[DFT-LDA] SiSbI (space group P3m1): DOS within ~0.2 eV of EF = 0.456 states/eV per atom, mean carrier speed at the Fermi energy = 6.087 10⁵ m/s
[SCAN] molybdenum niobium sulfide MoNbS4 (space group Cmmm): DOS within ~0.2 eV of EF = 0.648 states/eV per atom
[WC] HfV2CN2 (space group I4/mmm): DOS within ~0.2 eV of EF = 0.713 states/eV per atom
[DFT (PBEsol)] Nb3MoN4 (space group Pmm2), +3% uniaxial strain along [010]: DOS within ~0.2 eV of EF = 0.298 states/eV per atom, strain energy per atom = 19.87 meV per atom, uniaxial stress σ (positive in tension) = 20.13 GPa
[DFT-LDA] tantalum vanadium fluoride TaVF (space group Cm), +3% biaxial strain parallel to (001), zero out-of-plane strain: DOS within ~0.2 eV of EF = 0.664 states/eV per atom, mean carrier speed at the Fermi energy = 3.185 10⁵ m/s, average of the two in-plane principal stresses (tension taken as positive) = 9.023 GPa
[PBE+D3(BJ)] SrBaGe2O6 (space group P4/mmm) (remark: doubtful): DOS within ~0.2 eV of EF = 0.055 states/eV per atom
[DFT (PBEsol)] ordered Nb0.5Ta0.5Mo (space group Fm-3m): DOS within ~0.2 eV of EF = 0.586 states/eV per atom, mean carrier speed at the Fermi energy = 8.035 10⁵ m/s
[r2SCAN+rVV10] rhombohedral GST-124: DOS within ~0.2 eV of EF = 0.299 states/eV per atom
[r2SCAN meta-GGA] AlNb2C MAX phase (space group P63/mmc): DOS within ~0.2 eV of EF = 0.367 states/eV per atom
[DFT (PBE)] ordered Zr0.5Ti0.5N (space group P-6m2), biaxial ε∥ = -0.75%, (0001) plane: DOS within ~0.2 eV of EF = 0.283 states/eV per atom
[DFT (PBE)] ordered Ga2Se1.5Te1.5 (space group C2/m): DOS within ~0.2 eV of EF = 0.306 states/eV per atom
[DFT (PBE)] hcp thulium (space group P63/mmc), +3% biaxial strain parallel to (0001), zero out-of-plane strain (remark: doubtful: the result may have an error that comes from the set-up or the analysis): DOS within ~0.2 eV of EF = 11.04 states/eV per atom, mean carrier speed at the Fermi energy = 0.336 10⁵ m/s, spin polarization near the Fermi level = -91.41 %
[DFT (PBEsol)] Ti2Ru4IrAl3 (space group P4mm), -1.6% biaxial strain in the (001) plane: DOS within ~0.2 eV of EF = 0.453 states/eV per atom, strain energy per atom = 10.14 meV per atom, average of the two in-plane principal stresses (tension taken as positive) = -7.316 GPa
[WC] ZrZn3 intermetallic (space group Pm-3m): DOS within ~0.2 eV of EF = 0.655 states/eV per atom, mean carrier speed at the Fermi energy = 4.210 10⁵ m/s, Hill-averaged shear modulus GH = 50.93 GPa, Young's modulus (Voigt–Reuss–Hill average) = 132.2 GPa, C11 = 145.2 GPa, C12 = 90.72 GPa
[SCAN] YSc intermetallic (space group P-6m2): DOS within ~0.2 eV of EF = 1.921 states/eV per atom, mean carrier speed at the Fermi energy = 2.430 10⁵ m/s
[optB88-vdW] titanium manganese indium antimonide Ti3Mn3InSb (space group Amm2), biaxial ε∥ = +0.8%, (001) plane (remark: doubtful): DOS within ~0.2 eV of EF = 0.868 states/eV per atom, spin polarization near the Fermi level = -16.89 %, highest spin magnetic moment among all atomic sites = 2.412 μB